Simulation summary

compound	symmetry	system	functional	remark	result
the product complex of the gas-phase silylation Co(CH2CHCH2)(CO)3 + Si2Cl6 → Co(SiCl3)(CO)3 + SiCl3CH2CHCH2	-	singlet	ωB97X-D3(BJ)	-	entropy relative to the separated reactants at 298 K and 1 bar -186.9 J/(mol K); overall charge on the first reactant's atoms by Hirshfeld (stockholder) partitioning 0.06 e
amorphous gallium-zinc oxide (1:1 Ga:Zn)	-	Zn atom (bonded to 4 O; 3.92 Å from the defect) at an O vacancy (charge 0; the missing O was bonded to 2 Ga and 1 Zn; nearest metals Ga at 1.7 Å, Zn at 1.9 Å, Ga at 2.9 Å, Ga at 3.0 Å and Ga at 3.6 Å)	r²SCAN	such values missed their lab check; a learned potential made the glass; includes a lasting rearrangement of the glass	⁶⁷Zn C_Q 15.1 MHz; quadrupolar asymmetry 0.81
Cu(cod) adsorbed on Al/Cu-terminated θ-CuAl2(101)	-	cod: 1,5-cyclooctadiene	rev-vdW-DF2	-	d_min(Cu–Al), adsorbate Cu to surface Al 2.51 angstrom; nearest-neighbour distance from adsorbate Cu to surface Cu 2.55 angstrom; r_max(Cu–C), adsorbate-internal bonds 2.35 angstrom; maximum C–C bond distance in the adsorbate 1.54 angstrom
a single Pt adatom on Rh(111)	-	-	transition-state theory on PBEsol	the same calculation in r2SCAN+rVV10 missed its lab check on barriers	single-path hopping rate in the most favorable direction at 25 °C 8.8e+08 s⁻¹; single-path hopping rate in the most favorable direction at 100 °C 3.9e+09 s⁻¹; single-path hopping rate in the most favorable direction at 250 °C 2.1e+10 s⁻¹; single-path hopping rate in the most favorable direction at 400 °C 5.5e+10 s⁻¹
α-cristobalite SiO2(101) surface with 4.9 single silanols/nm²	-	etch step (*NH)SiF(CH3)2 + HF(g) + NH3(g) → *NH2 + NH3(g) + SiF2(CH3)2(g) (HF breaking the last Si-N back bond, with NH3 as the proton's relay), 1.63 nm² cell	r2SCAN+rVV10	not checked against measurements; a proton is already shared or passed in the adsorbed state	co-adsorption energy of the two reactant molecules (negative if bound) -1.68 eV
bare Ir(111) surface	-	band of the C-H stretch of CH3 bonded to O (the 3rd highest in wavenumber of 3 such; one mode per cell) at the reacting site before the step OMe* + H* → MeOH (earlier: MeOH dissociates at a bond to H), 1.0 nm² cell	r2SCAN+rVV10	not checked against measurements	IR intensity per cell with the field normal to the surface 0.8 km/mol
zinc-blende GaAs	F-43m	N on As's site next to S on As's site, charge +1, atom: N with 4 Ga at 2.03 to 2.10 Å, part of the defect	PBEsol ΔSCF on r2SCAN geometries	such values missed their lab check; one k-point can split like atoms by about 0.3 eV	N 1s BE shift referenced to the nitrogen-on-arsenic defect with charge 0 0.27 eV
interstitial N at the coincidence interface of Si-terminated CoSi2(111) with N-terminated wurtzite AlN(000-1)	-	one solute atom per 1.10 nm², matched at 9:13 surface cells, rotated by 13.9°, AlN strained by 0.7% and 0.7%	r²SCAN	this method missed its lab check; an idealized interface, with no sites tried inside the AlN; the conductor would break within itself first	free-surface minus interface segregation energy per solute atom (Rice-Wang, negative = embrittling), with the solute on the CoSi2 fracture surface 1.04 eV
hexagonal La2O3	-	Zn_La, charge +2, spin 3/2, about C3v symmetry, nucleus: Zn with 4 O at 2.00 to 2.06 Å, part of the defect, 3.36 Å from the atom with the most spin	PBEsol on HSE06 geometries	a lower, rearranged state exists; the ground state is unsure; the isotropic part lacks core polarization	isotropic part of the zinc-67 hyperfine coupling -2.63 MHz; axial hyperfine parameter b(⁶⁷Zn) (where A∥ = a + 2b) 0.01 MHz
hydroxylated m-ZrO2(001) with 7.5 bridging OH per nm²	-	reaction O-Zr(NMe2)3* + H2O → O-Zr(NMe2)2(OH)* + HNMe2 (co-reactant's ligand exchange; following O-H* + Zr(NMe2)4 → O-Zr(NMe2)3* + HNMe2; the grafted Zr is bonded to two O and one OH of the surface), 1.07 nm² cell	HSE06-D3(BJ)//r2SCAN+rVV10	r2SCAN+rVV10 missed its lab check on barriers; a higher saddle may lie on the way; a lower path may exist; the barrier may be largely the molecule's release from another site	Ea (from the adsorbed state) 0.66 eV; TS energy relative to isolated reactants -0.19 eV; reverse energy barrier from the product state before desorption 1.13 eV
Al substituted for Si at the Ta-terminated WC-type TaN(0001) // Pnma NiSi(010) coincidence interface	-	one solute atom per 1.42 nm², matched at 5:19 surface cells, rotated by 7.4°, TaN strained by 3.5% and -3%	r²SCAN	not checked against measurements; an idealized interface, with no sites tried inside the TaN	energy change on moving the solute from a substitutional site in bulk NiSi to the most stable segregation site -0.20 eV
gaseous InMe2(NH2)	-	name: amidodimethylindium	binary-encounter-Bethe (BEB) theory on Hartree-Fock orbitals with an ωB97M-V threshold	this method missed its lab check	peak total electron-impact ionisation cross-section 12.9 Å²
aqueous [Ti(C3H2O4)2(OH)2]²⁻	-	octahedral, singlet, ligand bound by 4 carboxyl O; ligand, in any protonation state: malonate	B3LYP-D4/C-PCM with 12 explicit outer waters	-	average distance from titanium to the coordinated carboxyl oxygen 2.017 angstrom; average Ti–O(hydroxide) bond length 1.849 angstrom; number of solute–H···OH₂ hydrogen bonds to the outer waters 2; total number of HBs accepted from the outer solvating waters 9
bare Mo(110)	-	C atom (bonded to 3 H and Si; one of 3 alike) of intact adsorbed SiMe3F, coverage 0.89 per nm²	r2SCAN ΔSCF on r2SCAN+rVV10 geometries	its lab check passed, but had no case like this; at best metastable, as a reacted form is lower; the hole is probably overscreened in this small cell	C 1s core-level binding energy (CLBE, Fermi-level reference, aligned to one measured peak) 284.52 eV
C on Si's site with added H near the interface of nitrided SiO2 on 4H-SiC(11-20)	-	2.3 Å into the 4H-SiC from interface 1	TASK	one site in one model; the passivant doesn't stay bonded at the defect; the same calculation in HSE06 missed its lab check	trap energy ET − EV for the +1/0 transition, with EV of 4H-SiC 1.45 eV; trap energy ET − EV for the 0/-1 transition, with EV of 4H-SiC 2.22 eV
Ni2Al3	P-3m1	Os migration by the vacancy mechanism, on Ni's site, paired with a vacancy of Ni	PBEsol on r2SCAN geometries	not checked against measurements; activation energies built on it missed their lab check	barrier to migration parallel to the (001) plane 2.92 eV; upper limit on the migration energy for diffusion in all three dimensions 2.93 eV; E_saddle,max (solute hops) − E_min (solute–vacancy pair) 2.92 eV
H at an interstitial site in amorphous In-Sn-Zn oxide (In:Sn:Zn = 1:1:1 at. ratio)	-	150-atom sample no. 1	HISS + transition-state theory with r2SCAN prefactors	a learned potential made the glass; the activation energy is too high, to judge by measurements on In-Ga-Zn oxides	Ea of defect diffusion in charge state +1, 100–400 °C 1.66 eV; log10 D0 (cm²/s), q = +1, 100–400 °C -1.0
amorphous indium-zinc oxide (2:1 In:Zn)	-	O atom (neighbours Zn at 2.07 Å (which has 4 O), In at 2.10 Å (3 O), In at 2.13 Å (5 O), In at 2.27 Å (6 O); 4.04 Å from the defect) at an O vacancy holding one H (charge 0; as H on metal; the missing O was bonded to 3 In; nearest metals In at 2.1 Å, In at 2.2 Å, In at 2.8 Å, In at 2.9 Å and In at 3.5 Å)	HSE06 on r2SCAN geometries	a learned potential made the glass; the structure isn't a minimum in HSE06; this form is never the stable one in HSE06	s-projected atomic spin population (PAW sphere) 0.008 electrons; atomic p spin population (PAW sphere) 0.095 electrons
the first transition state in the aqueous cleavage of the Si-N bond of SiF3-N(CH3)SiH3 (a cluster model of SiCN) by OH⁻	-	3 further explicit waters, etchant at 1 mol/L, associative path; at this point: Si-O forms and H transfer	B3LYP-D4/C-PCM	-	internuclear distance of the scissile Si–N bond to the leaving group 1.677 angstrom; imag. freq. (abs. value) 55 cm-1; Si-O distance (forming bond) 2.601 angstrom; angle between the forming bond and the leaving-group bond 84 degrees
AlN	-	Ca_Al–Zn_Al, charge +1, spin 3/2, about Cs symmetry, nucleus: Zn with 4 N at 1.97 to 2.07 Å, part of the defect, 3.96 Å from the atom with the most spin	HSE	a state with opposed spins is lower; the ground state is unsure; the isotropic part lacks core polarization	zinc-67 hyperfine interaction along the principal axis of weakest coupling -8.91 MHz; intermediate-magnitude principal value of the ⁶⁷Zn hyperfine tensor -14.4 MHz; largest-magnitude principal value of the ⁶⁷Zn hyperfine tensor -16.0 MHz
2H-WSe2	-	Cl_Se–H_i, 2H polytype, at the measured lattice, charge -1, Cs symmetry, local vibrational mode: the 2nd highest of 3	RPBE	-	harmonic frequency 1248 cm-1
bare β-Si3N4(0001)	-	surface N atom (bonded to 2 Si, and to Mg of the adsorbate; 0.2 Å below the adsorbate-free surface's top heavy atom; one of 2 alike) beside adsorbed MgCp2 (with a ligand detached from its metal), coverage 0.67 per nm²	r2SCAN+rVV10	the surface is metastable, as it has a lower form; partly dissociated, with a bond stretched by over 18%; at best metastable, as a reacted form is lower	min. N-Si bond distance 1.63 angstrom; length of the longest nitrogen–silicon bond 1.72 angstrom; N–Mg bond length to the adsorbate 2.14 angstrom
amorphous indium gallium zinc oxide with an atomic ratio of In:Ga:Zn = 2:1:2	-	O atom (bonded to 2 In and 1 Ga; 3.50 Å from the defect) at interstitial H (charge +1; as a hydroxyl; nearest metals In at 2.5 Å, In at 2.5 Å, In at 2.7 Å, Zn at 3.0 Å and In at 3.3 Å)	r²SCAN	such values missed their lab check; a learned potential made the glass	¹⁷O quadrupole coupling C_Q (eQV_zz/h) 6.11 MHz; quadrupolar asymmetry 0.46
reaction AlH2(N(CH3)2)* → AlH(N(CH3)2)* + H* on Al/Cu-terminated η2-CuAl(001) (axes b < c < a)	-	-	harmonic transition-state theory on rev-vdW-DF2	this method missed its lab check on barriers	log10 kf(200 °C) in s⁻¹ 6.3; log10 kf(300 °C) in s⁻¹ 7.4; log10 kf(400 °C) in s⁻¹ 8.3; log10 of the reverse rate constant in s⁻¹ at 300 °C, per site at unit coverages 8.4; log10 of the reactive sticking coefficient at 300 °C 0.0